[DFT-r2SCAN] fluorite-type CoSi2 [Fm-3m], (111) surface, 9.3 Å film: E_vac − EF = 5.34 eV; vs measured: CoSi2 (Fm-3m): work function 4.55 eV (polycrystal)
[DFT (LDA)] CrB4 [Immm], (110) surface, 7.2 Å film (remark: doubtful): E_vac − EF = 5.49 eV
[DFT (LDA)] Bi, (11-20) slab, thickness ≈ 12 Å, Sn substituted for the outermost Bi: E_vac − EF = 4.15 eV
[PW91] MoIr [P-6m2], (11-20) slab, film 8.3 angstroms in thickness: E_vac − EF = 4.19 eV
[DFT-PBE] ordered W0.5Mo0.5Si2 [C2/m], (1 0 0) slab, film 4.1 angstroms in thickness: E_vac − EF = 4.71 eV
[revPBE+SOC] TaVC2 [P4/mmm], (1 1 0) slab, film 8.6 angstroms in thickness: E_vac − EF = 3.64 eV
[DFT-r2SCAN] CaPd2As2, (100) slab, thickness t ≈ 9 Å (ordered-cell indices), Ge substitution at the outermost As sites: E_vac − EF = 4.14 eV
[DFT-r2SCAN] β′-AuZn, (1 1 0) slab, film 11.2 angstroms in thickness: E_vac − EF = 4.89 eV